Computed values

1. reaction InBr₃(C₂H₄)(g) + e⁻ → InBr₂(C₂H₄)⁺(g) + Br(g) + 2e⁻: B2GP-PLYP-D3(BJ)//ωB97X-D3(BJ) (remark: not checked against measurements) thermodynamic threshold (T = 0 K) 10.35 eV
2. the gas-phase dissociative ionization e⁻ + GeEtCl2 → GeCl2⁺ + C2H5 + 2 e⁻: r²SCAN-D4//ωB97X-D3(BJ) (remark: not checked against measurements) thermodynamic threshold (T = 0 K) 11.12 eV
3. reaction MoF₂Cl₃(g) + e⁻ → MoF₂Cl₂⁺(g) + Cl(g) + 2e⁻: ωB97M-V//ωB97X-D3(BJ) (remark: not checked against measurements) thermodynamic threshold (T = 0 K) 11.34 eV
4. gas-phase dissociative electron attachment e⁻ + InMe(OH)2 → In(OH)2⁻ + CH3: ωB97M-V//ωB97X-D3(BJ) (remark: not checked against measurements) thermodynamic threshold (T = 0 K) 0.29 eV
5. the gas-phase dissociative ionization e⁻ + La(SH)3 → La(SH)2 + SH⁺ + 2 e⁻: r²SCAN-D4//ωB97X-D3(BJ) (remark: not checked against measurements) thermodynamic threshold (T = 0 K) 14.34 eV
6. the gas-phase dissociative ionization e⁻ + NbCl → Nb + Cl⁺ + 2 e⁻: r²SCAN-D4//ωB97X-D3(BJ) (remark: not checked against measurements) thermodynamic threshold (T = 0 K) 17.54 eV
7. the gas-phase dissociative ionization e⁻ + MgFCl → MgCl⁺ + F + 2 e⁻: r²SCAN-D4//ωB97X-D3(BJ) (remark: not checked against measurements) thermodynamic threshold (T = 0 K) 13.64 eV
8. gas-phase dissociative ionization e⁻ + GaMeCl → GaMe⁺ + Cl + 2 e⁻: CCSD(T)//ωB97X-D3(BJ) (remark: not checked against measurements) thermodynamic threshold (T = 0 K) 10.74 eV
9. gas-phase electron-impact dissociative ionization e + Ga(SiH₃)₂ → Ga(SiH₃)⁺ + SiH₃ + 2e: r²SCAN-D4//ωB97X-D3(BJ) (remark: not checked against measurements) thermodynamic threshold (T = 0 K) 8.90 eV
10. reaction GaHFCl(g) + e⁻ → GaFCl⁺(g) + H(g) + 2e⁻: B2GP-PLYP-D3(BJ)//ωB97X-D3(BJ) (remark: not checked against measurements) thermodynamic threshold (T = 0 K) 11.87 eV
11. gas-phase ion-pair formation e⁻ + ZnEt2(py) → ZnEt(py)⁺ + C2H5⁻ + e⁻, py: pyridine: ωB97M-V//ωB97X-D3(BJ) (remark: not checked against measurements) thermodynamic threshold (T = 0 K) 7.67 eV
12. gas-phase electron-impact dissociative ionization e + SiCl(NCO) → SiCl⁺ + NCO + 2e: ωB97M-V//ωB97X-D3(BJ) (remark: not checked against measurements) thermodynamic threshold (T = 0 K) 11.89 eV